Q: What does DFT-PBEsol give for the (010) surface of Sn5Se6 (space group C2/m) (6.1 Å film)?
A: The surface energy per unit area is 0.67 J m⁻².

Q: What does DFT-r2SCAN give for BaAuO2 (space group P63/mmc)?
A: The density of states within about 0.4 eV of the Fermi energy is 1.118 states/eV per atom.

Task: estimate the BEEF-vdW result for the point defect Va_V (q = 0) (next to 8 V) in cubic V3W (space group Fm-3m, no. 225) (32-atom supercell).
Answer: density of states within about 0.4 eV of the Fermi energy 1.371 states/eV per atom

Task: estimate the vdW-DF2 result for Mn substituting for Ti in TiNbSi2As2 (space group P4mm) (1 in 4) (remark: doubtful: it includes the strain energy of another functional's geometry).
Answer: ΔE_sub 1.76 eV

Q: What does HISS give for the orthorhombic strontium orthosilicate(001) surface (space group Fddd, no. 70) (film 9.7 angstroms in thickness) (remark: doubtful: it includes the strain energy of another functional's geometry)?
A: The surface energy per unit area is 0.79 J m⁻².

Task: estimate the vdW-DF-cx result for the (001) surface of LiYF4 (space group I41/a) (10.7 Å film) (remark: doubtful: it includes the strain energy of another functional's geometry).
Answer: surface energy per unit area 0.85 J m⁻²

Q: What does PBEsol+DMFT give for Cd substituting for Fe in CaFeSbO5 (space group C2/c) (1 in 4)?
A: The maximum long-time d-shell magnetic moment in the paramagnetic phase is 4.662 μ_B and the max. instantaneous d moment is 4.694 μ_B.

Q: What does DFT-HSE06 give for the rhombohedral V3Ru4Zn(11-20) surface (space group R-3m, no. 166) (film 10.5 angstroms in thickness) (remark: doubtful: it includes the strain energy of another functional's geometry)?
A: The surface energy per unit area is 2.69 J m⁻².